{"compound": "InGaZnO4 (amorphous)", "system": "Zn atom (bonded to 4 O at 1.93 to 2.09 Å), undefected host, quenched structure no. 7", "method": "r²SCAN with semicore states", "remark": "such values missed their lab check; a learned potential made the glass", "zinc-67 quadrupolar coupling C_Q [MHz]": 17.8}
{"compound": "amorphous In-Zn oxide (In:Zn = 1:3)", "system": "Zn atom (bonded to 4 O at 1.92 to 1.99 Å), defect-free, quenched sample 1", "method": "r²SCAN with semicore states", "remark": "such values missed their lab check; a learned potential made the glass", "zinc-67 quadrupolar coupling C_Q [MHz]": 20.6}
{"compound": "amorphous In-Ga-Zn oxide (In:Ga:Zn = 1:1:4)", "system": "Zn atom (bonded to 4 O; 3.98 Å from the defect) at an O vacancy (charge 0; the missing O was bonded to 2 Ga and 1 Zn; nearest metals Ga at 1.4 Å, Ga at 1.6 Å, Zn at 1.7 Å, Ga at 3.1 Å and Ga at 3.5 Å)", "method": "LAK on r²SCAN geometries", "remark": "such values missed their lab check; a learned potential made the glass", "zinc-67 quadrupolar coupling C_Q [MHz]": 15.2}
{"compound": "amorphous In-Ga-Zn oxide (In:Ga:Zn = 1:1:2)", "system": "Zn atom (bonded to 5 O at 1.97 to 2.38 Å), defect-free, quenched sample 5", "method": "HSE06 on r²SCAN geometries", "remark": "such values missed their lab check; a learned potential made the glass", "zinc-67 quadrupolar coupling C_Q [MHz]": -12.2}